{"compound": "monoclinic Y3InAlN5", "space_group": "Cm", "method": "r2SCAN", "mean electron effective mass [m_e]": 0.43}
{"compound": "monoclinic CdHfSi2O7", "space_group": "C2", "method": "PBEsol", "mean electron effective mass [m_e]": 0.47}
{"compound": "monoclinic Sn4SSeTe2", "space_group": "Pm", "method": "LDA", "remark": "doubtful", "mean electron effective mass [m_e]": 0.21}
{"compound": "ScPb2SbO6", "space_group": "Fm-3m", "method": "AM05", "mean electron effective mass [m_e]": 0.29}
{"compound": "cubic CdZnGa4O8", "space_group": "F-43m", "method": "PBEsol", "mean electron effective mass [m_e]": 0.21}
{"compound": "monoclinic SnCdGe2N4", "space_group": "Cm", "method": "r2SCAN", "mean electron effective mass [m_e]": 0.45}
{"compound": "rhombohedral KLiTaNbO6", "space_group": "R3", "method": "PBEsol", "mean electron effective mass [m_e]": 0.85}
{"compound": "tetragonal SrCa2F6", "space_group": "I4/mmm", "system": "(001) in-plane biaxial strain of -2%", "method": "PBE", "mean electron effective mass [m_e]": 0.58}
{"compound": "InAlO3", "space_group": "R32", "system": "on the lattice of InGaO3", "method": "vdW-DF-cx", "mean electron effective mass [m_e]": 0.21}
{"compound": "P-gold monobromide", "system": "(001) in-plane biaxial strain of -1.2%", "method": "PBE+D3(BJ)", "mean electron effective mass [m_e]": 0.65}
{"compound": "monoclinic Ge3SiO8", "space_group": "P2/m", "method": "r2SCAN", "mean electron effective mass [m_e]": 0.31}
{"compound": "rhombohedral InGa4AlP6", "space_group": "R3", "method": "PBEsol", "mean electron effective mass [m_e]": 0.15}
{"compound": "rhombohedral YGa2AlN4", "space_group": "R3m", "method": "r2SCAN", "mean electron effective mass [m_e]": 0.39}
{"compound": "tetragonal NaLi2CuTiSe4", "space_group": "P-42m", "system": "ε_biax = -3% in the (001) plane, all other strains zero", "method": "PBE", "mean electron effective mass [m_e]": 1.20}
{"compound": "monoclinic CdZn3O4", "space_group": "Cm", "method": "PW91", "mean electron effective mass [m_e]": 0.10}
{"compound": "trigonal Sc2InN3", "space_group": "P-3m1", "system": "at a pressure of 3 GPa", "method": "revPBE", "mean electron effective mass [m_e]": 0.51}